PET-OMAD-S (machine-learned potential) gives a neutral In antisite on the Au site in Ni-Au-In compound NiAuIn4 (P4/mmm) (24-atom cell, from the pure elements) a formation energy of 1.13 eV.
PBEsol gives an As substitutional on P in Ni2PO5 (Fddd) (1 in 4) a density of states within about 0.4 eV of the Fermi level of 0.287 states/eV per atom, a net spin moment of the cell of 0.003 μB and a largest spin moment on one atom of 1.216 μB.
LDA gives the (101) facet of Ca3W2N6 (calcium tungsten nitride) (I4/mmm) (11.4 Å film) an electron affinity of 3.48 eV.
LDA gives the (11-20) facet of CuSiAsS (R3m) (5.6 Å film) a work function of 5.43 eV.
GAM gives the (10-10) facet of U-Au compound UAu2 (P6/mmm) (4.1 Å film) (remark: not the ground state) a density of states within about 0.2 eV of the Fermi level of 1.590 states/eV per atom, a spin polarisation near the Fermi level of 85.22 % and a largest spin moment on one atom of 3.518 μB.
HISS gives Ga3Al2N2P3 (Cm) a theoretical smallest direct gap of 1.681 eV and a hole mass (harmonic mean over directions) of 0.394 m_e.
r2SCAN+D3(BJ)-ATM+SOC gives a P substitutional on B in YB6 (yttrium boride) (Pm-3m) (1 in 48) a density of states within about 0.4 eV of the Fermi level of 0.130 states/eV per atom.
r2SCAN+SOC gives the (0001) facet of In2Se (indium selenide) (P63/mmc) (5.6 Å film) an electron affinity of 3.65 eV.
HSE06 predicts that a C substitutional on Ge (4-fold site) in Sn2Ge3SiN8 (Imm2) (1 in 6) has a theoretical widest gap near the Fermi level of 1.245 eV and a theoretical gap between filled and empty levels of 1.245 eV.
LDA predicts that the (110) facet of La4SbSe2S (Imma) (15.2 Å film) has a work function of 3.12 eV.
r²SCAN predicts that a neutral Al vacancy (site 2 of 2) in Ga2Al3N5 (gallium aluminum nitride) (C2/m) (40-atom cell) has a mean outward shift of the defect site's first shell of neighbours of 0.142 Å and a largest shift of a host atom of 0.168 Å.
PET-OMat-S (machine-learned potential) predicts that CsY2Br7 (cesium yttrium bromide) (Cmmm) has a shear modulus (Hill average) of 12.10 GPa, a Young's modulus (Hill average) of 31.23 GPa, a Poisson's ratio (Hill average) of 0.291, a longitudinal speed of sound in a polycrystal of 3.248 km/s, a transverse speed of sound in a polycrystal of 1.764 km/s and an elastic Debye temperature of 175.6 K.
r²SCAN predicts that the (110) facet of Sn2MnTe4 (tin manganese telluride) (C2/m) (11.7 Å film) (remark: doubtful: it includes the strain energy of another functional's geometry) has a surface energy of 0.27 J/m².
SevenNet-0 (machine-learned potential) gives the (100) surface of Ag2SnS2Te (Cmc21) (18.4 Å film) a surface energy of 0.12 J/m².
HSE12s gives a neutral Ni vacancy (site 2 of 2) in Mn-Ni-Zn compound MnNi6Zn (P-6m2) (24-atom cell) a density of states within about 0.4 eV of the Fermi level of 0.261 states/eV per atom, a spin polarisation near the Fermi level of -6.84 %, a net spin moment of the cell of 29.41 μB and a largest spin moment on one atom of 4.271 μB.
r²SCAN gives the (110) facet of K2NaCrF6 (potassium sodium chromium fluoride) (Fm-3m) (8.8 Å film) an ionization potential of 5.39 eV.
WC gives a (100) surface slab of BaInP (barium indium phosphide) (about 8 Å thick (on the ordered crystal's own axes), with Ca for the outermost Ba) a density of states within about 0.2 eV of the Fermi level of 0.280 states/eV per atom.
r2SCAN+D3(BJ) predicts that TaWMo3S10 (tantalum tungsten molybdenum sulfide) (Cm) has a formation energy of -1.09 eV per atom.
r2SCAN+rVV10 predicts that the (111) facet of Ni8N (nickel nitride) (Fm-3m) (16.4 Å film) has a surface energy of 2.45 J/m².
r²SCAN predicts that Cd substituting for Sb (4-fold site) in La2Pd4AuSb3 (C222) (1 in 9) has a substitution energy of 0.89 eV.
r²SCAN gives a neutral Sc antisite on the Ag site in Sc2AgSi2 (scandium silver silicide) (P4/mbm) (30-atom cell) a mean outward shift of the defect site's first shell of neighbours of -0.005 Å and a largest shift of a host atom of 0.166 Å.
HSE06 gives the (010) facet of Au-Ag-Ga compound Au2Ag7Ga2 (C2/m) (12.0 Å film) a density of states within about 0.2 eV of the Fermi level of 0.293 states/eV per atom.
r²SCAN predicts that the (11-20) surface of PbCdSTe (R3m) (8.4 Å film) has an electron affinity of 3.59 eV.
LDA gives Sc6O5 (scandium oxide) (C2/m) a density of states within about 0.4 eV of the Fermi level of 0.488 states/eV per atom.